Calculated properties

phonons alone in r2SCAN, at 300 K predicts that MgSc$_2$O (P6$_3$/mmc) has an electronic mean free path ℓ at room temperature of 7.8 nm.

DD-RSH-CAM with spin-orbit coupling predicts that Mg2GaSbN4 (Pmn21) has a theoretical bandgap difference (lowest direct − fundamental, DD-RSH-CAM) of 0.00 eV.

r²SCAN gives the (100) surface of CaTe (Pm-3m) (remark: may be polar) a specific surface energy of 1.39 J m⁻².

r²SCAN gives ZnAl2GeN4 (Pmn21) (temperature: 300) a r2SCAN BTE lattice thermal conductivity along c at room temperature of 75.26 W/m·K.

r²SCAN predicts that Sc4IrIn3 (P4/mmm) has a second-highest principal plasma energy divided by the highest of 1, a solar absorption efficiency of a flat surface of 47 %, a light transmittance τ$_v$ of a layer of thickness 10 nm under daylight illumination of 26 %, a LSPR quality factor −ε′/ε″ (λ = 532 nm) of 0.00, a reflectance at 532 nm of 49 % and a polarization contrast in reflectance at 532 nm of 7 points.

HSE predicts that CdLi$_2$SiTe$_4$ (I$\bar{4}$2m) has a theoretical VBM–CBM gap of 2.09 eV.

GGA-PBEsol gives In$_2$Ag$_2$Te$_3$S (C2) (temperature: 300) a PBEsol phonon thermal conductivity in the c direction at room temperature from the Boltzmann transport equation of 1.41 W/m·K.

r²SCAN predicts that InHf$_3$C$_2$ MAX phase has a crystallographic density D$_x$ of 11.75 g/cm3, an E$_{compound}$ − E$_{competing}$ phases of -9 meV/atom, an E$_{coh}$ per atom of 7.10 eV per atom and a density of states at the Fermi level of 0.23 per eV per atom.

strained cells' stresses (r2SCAN+rVV10) predicts that ZnMgTeSe (R3m) has a longitudinal elastic constant supplied to AMSET of 77 GPa.

Meep, on r2SCAN+D4 gives 1T-PtSe$_2$ an extinction ratio of the wire-grid polariser at a wavelength of 248 nm of 19.7 dB and a transmittance of the wire-grid polariser at a wavelength of 248 nm of 48 %.

r²SCAN predicts that Zr$_2$Sr$_3$O$_7$ (Cmcm) has a magnetic moment per atom of 0.00 Bohr magnetons per atom.

HSE06 with spin-orbit coupling where it matters, averaged at 300 K, over all directions predicts that Ba2HfS4 (I4/mmm) has a HSE06 mean hole effective mass m$_h$* of 0.98 m_e.